Simulation summary

Cs3TlV2Cl9 (C2/m)
functional: r²SCAN+U+rVV10
avg. Bader vol. (Cs): 37.6 Å³
avg. Bader vol. (Tl): 27.5 Å³
avg. Bader vol. (V): 10.4 Å³
avg. Bader vol. (Cl): 30.1 Å³

La4YSe5 (I4/m)
functional: r²SCAN+rVV10
avg. Bader vol. (La): 23.4 Å³
avg. Bader vol. (Y): 16.7 Å³
avg. Bader vol. (Se): 32.4 Å³

β-NiZn (Pm-3m)
functional: r2SCAN
avg. Bader vol. (Ni): 12.0 Å³
avg. Bader vol. (Zn): 11.1 Å³

Ba4SrMg5 (P4/mmm)
functional: r2SCAN
avg. Bader vol. (Ba): 36.6 Å³
avg. Bader vol. (Sr): 26.1 Å³
avg. Bader vol. (Mg): 47.4 Å³

CrCo2Rh9 (P4/mmm)
functional: r2SCAN
avg. Bader vol. (Cr): 9.6 Å³
avg. Bader vol. (Co): 10.1 Å³
avg. Bader vol. (Rh): 14.5 Å³

Ca2RuB10 (Pbam)
functional: r2SCAN
avg. Bader vol. (Ca): 12.5 Å³
avg. Bader vol. (Ru): 17.2 Å³
avg. Bader vol. (B): 9.5 Å³

Y8C3As2 (C2/m)
functional: r2SCAN
avg. Bader vol. (Y): 20.2 Å³
avg. Bader vol. (C): 22.7 Å³
avg. Bader vol. (As): 42.5 Å³

LaY2Cu2 (P4/mbm)
functional: r2SCAN
avg. Bader vol. (La): 30.3 Å³
avg. Bader vol. (Y): 19.3 Å³
avg. Bader vol. (Cu): 26.6 Å³

Ba2Ni2Ge2N (C2/m)
functional: r2SCAN
avg. Bader vol. (Ba): 27.3 Å³
avg. Bader vol. (Ni): 16.0 Å³
avg. Bader vol. (Ge): 25.5 Å³
avg. Bader vol. (N): 13.7 Å³

TaAl10 (Fd-3m)
functional: r2SCAN
avg. Bader vol. (Ta): 31.4 Å³
avg. Bader vol. (Al): 16.3 Å³

BaCaMnS3 (Pnma)
functional: r2SCAN
avg. Bader vol. (Ba): 26.3 Å³
avg. Bader vol. (Ca): 14.3 Å³
avg. Bader vol. (Mn): 13.1 Å³
avg. Bader vol. (S): 31.0 Å³

Zr3Ru2 (P4/mmm)
functional: r2SCAN
avg. Bader vol. (Zr): 16.0 Å³
avg. Bader vol. (Ru): 22.1 Å³

C15H15N3O3S (P-1)
functional: r²SCAN+rVV10
avg. Bader vol. (C): 10.4 Å³
avg. Bader vol. (H): 5.6 Å³
avg. Bader vol. (O): 16.8 Å³
avg. Bader vol. (N): 15.9 Å³
avg. Bader vol. (S): 7.2 Å³

BaMg11Al (C2/m)
functional: r2SCAN
avg. Bader vol. (Ba): 30.8 Å³
avg. Bader vol. (Mg): 17.6 Å³
avg. Bader vol. (Al): 64.2 Å³

NaAg3TiS4 (P-43m)
functional: r2SCAN
avg. Bader vol. (Na): 11.7 Å³
avg. Bader vol. (Ag): 23.3 Å³
avg. Bader vol. (Ti): 9.9 Å³
avg. Bader vol. (S): 31.7 Å³

USbS (P4/nmm)
functional: r2SCAN
avg. Bader vol. (U): 21.6 Å³
avg. Bader vol. (Sb): 26.8 Å³
avg. Bader vol. (S): 25.8 Å³

CrGa4 (Im-3m)
functional: r2SCAN
avg. Bader vol. (Cr): 12.2 Å³
avg. Bader vol. (Ga): 18.9 Å³

Ti6RhPt5 (C2/m)
functional: r2SCAN
avg. Bader vol. (Ti): 9.8 Å³
avg. Bader vol. (Rh): 18.9 Å³
avg. Bader vol. (Pt): 21.1 Å³

Mg3ZrRh3 (Cmmm)
functional: r2SCAN
avg. Bader vol. (Mg): 6.8 Å³
avg. Bader vol. (Zr): 15.9 Å³
avg. Bader vol. (Rh): 29.0 Å³

Ba5In2Sb (I4/mcm)
functional: r2SCAN
avg. Bader vol. (Ba): 36.1 Å³
avg. Bader vol. (In): 51.4 Å³
avg. Bader vol. (Sb): 63.4 Å³

Ca2PdZn4Ge3 (P-4m2)
functional: r2SCAN
avg. Bader vol. (Ca): 14.1 Å³
avg. Bader vol. (Pd): 21.9 Å³
avg. Bader vol. (Zn): 16.0 Å³
avg. Bader vol. (Ge): 23.8 Å³

Ti2CrCoIr2Ga2 (P-4m2)
functional: r2SCAN
avg. Bader vol. (Ti): 9.2 Å³
avg. Bader vol. (Cr): 11.8 Å³
avg. Bader vol. (Co): 12.4 Å³
avg. Bader vol. (Ir): 21.8 Å³
avg. Bader vol. (Ga): 12.3 Å³

C14H16N2O6Zn (P-1)
functional: r²SCAN+rVV10
avg. Bader vol. (N): 12.9 Å³
avg. Bader vol. (H): 5.4 Å³
avg. Bader vol. (Zn): 9.1 Å³
avg. Bader vol. (C): 9.3 Å³
avg. Bader vol. (O): 16.5 Å³

NbNiP8 (P-31c)
functional: r2SCAN
avg. Bader vol. (Nb): 13.5 Å³
avg. Bader vol. (Ni): 10.7 Å³
avg. Bader vol. (P): 16.1 Å³

ordered Hf0.5Zr0.5Cu3 (Pmm2)
functional: r2SCAN
avg. Bader vol. (Hf): 13.2 Å³
avg. Bader vol. (Zr): 13.3 Å³
avg. Bader vol. (Cu): 14.3 Å³

C7H11NNiO8 (P-1)
functional: r²SCAN+U+rVV10
avg. Bader vol. (N): 12.6 Å³
avg. Bader vol. (H): 2.9 Å³
avg. Bader vol. (Ni): 9.0 Å³
avg. Bader vol. (C): 8.7 Å³
avg. Bader vol. (O): 16.4 Å³

Ti2TaZn6 (P6/mmm)
functional: r2SCAN
avg. Bader vol. (Ti): 11.8 Å³
avg. Bader vol. (Ta): 16.4 Å³
avg. Bader vol. (Zn): 15.8 Å³

Pd14AgSe (Amm2)
functional: r2SCAN
avg. Bader vol. (Pd): 15.3 Å³
avg. Bader vol. (Ag): 14.7 Å³
avg. Bader vol. (Se): 16.2 Å³

V2CoPt6 (Fmmm)
functional: r2SCAN
avg. Bader vol. (V): 8.8 Å³
avg. Bader vol. (Co): 10.1 Å³
avg. Bader vol. (Pt): 17.0 Å³

C8H6Br2HgN4 (P21/c)
functional: r²SCAN+rVV10
avg. Bader vol. (Hg): 21.9 Å³
avg. Bader vol. (C): 9.5 Å³
avg. Bader vol. (N): 15.5 Å³
avg. Bader vol. (H): 6.0 Å³
avg. Bader vol. (Br): 35.4 Å³

La6CoSn2 (Fm-3m)
functional: r2SCAN
avg. Bader vol. (La): 27.6 Å³
avg. Bader vol. (Co): 19.9 Å³
avg. Bader vol. (Sn): 46.5 Å³

Nb5VRu2 (I4/mmm)
functional: r2SCAN
avg. Bader vol. (Nb): 15.4 Å³
avg. Bader vol. (V): 12.6 Å³
avg. Bader vol. (Ru): 19.9 Å³